Simulation summary

| Crystal | Space group | Method | Excess of the least direct gap over the band gap by DD-r2SCANH [eV] |
|---|---|---|---|
| RbNi(SeH)Se | P21/m, monoclinic | DD-r2SCANH with spin-orbit coupling | 0.04 |
| KAsO2 | Pbcm, orthorhombic | DD-r2SCANH with spin-orbit coupling | 0.08 |
| TlLu(CO3)2 | C2/c, monoclinic | DD-r2SCANH with spin-orbit coupling | 0.23 |
| La3MoN5 | I4/mcm | DD-r2SCANH with spin-orbit coupling | 0.03 |
| K2AlF5 | P4/mmm, tetragonal | DD-r2SCANH | 0.04 |
| Si2O3(OH)2·2H2O | Cc | DD-r2SCANH | 0.04 |
| BZT (Ba3ZnTa2O9) | - | DD-r2SCANH with spin-orbit coupling | 0.12 |
| KScSiO4 | I-4 | DD-r2SCANH | 0.00 |
| lucabindiite (KAs4O6Cl) | - | DD-r2SCANH with spin-orbit coupling | 0.14 |
| fergusonite LuNbO4 | C2/c | DD-r2SCANH with spin-orbit coupling | 0.10 |
| Tl3PbF5 | P4/nmm | DD-r2SCANH with spin-orbit coupling | 0.06 |
| SrCuScSe3 | P21/m | DD-r2SCANH with spin-orbit coupling | 0.04 |
| paraelectric BaAl2O4 | - | DD-r2SCANH with spin-orbit coupling | 0.15 |
| gamma-Si3N4 | Fd-3m | DD-r2SCANH | 0.03 |
| LiSrN | P42/mmc, tetragonal | DD-r2SCANH with spin-orbit coupling | 0.61 |
| NaLiSiO3 | Cc, monoclinic | DD-r2SCANH | 0.23 |
| LiGaB2O5 | Pna21, orthorhombic | DD-r2SCANH with spin-orbit coupling | 0.02 |
| NaBaPdH3 | P63/mmc, hexagonal | DD-r2SCANH with spin-orbit coupling | 0.40 |
| CsHfO2F | Pmma | DD-r2SCANH with spin-orbit coupling | 0.07 |
| Ca2BeP2 | Ibam, orthorhombic | DD-r2SCANH | 0.29 |
| SrMgAsF | P4/nmm, tetragonal | DD-r2SCANH with spin-orbit coupling | 0.00 |
| rock-salt SrTe | Fm-3m, cubic | DD-r2SCANH with spin-orbit coupling | 0.86 |
| K5Se3 | I4/m, tetragonal | DD-r2SCANH with spin-orbit coupling | 0.11 |
| KLi2As | R-3m, rhombohedral | DD-r2SCANH with spin-orbit coupling | 0.00 |
| Rb2HfTeO6 | Fm-3m, cubic | DD-r2SCANH with spin-orbit coupling | 0.05 |
| Na2WO4 | Fd-3m, cubic | DD-r2SCANH with spin-orbit coupling | 0.00 |
| Pb7Th3Si6O25 | P1 | DD-r2SCANH with spin-orbit coupling | 0.24 |
| K2ZnCl2F2 | I4/mmm, tetragonal | DD-r2SCANH with spin-orbit coupling | 0.00 |
| RaWO4 | I41/a | DD-r2SCANH with spin-orbit coupling | 0.00 |
| CaMg2TeO6 | R3, rhombohedral | DD-r2SCANH with spin-orbit coupling | 0.17 |
| CsInTe2 | I4/mcm, tetragonal | DD-r2SCANH with spin-orbit coupling | 0.74 |
| demicheleite-(Cl) (BiSCl) | Pnma | DD-r2SCANH with spin-orbit coupling | 0.09 |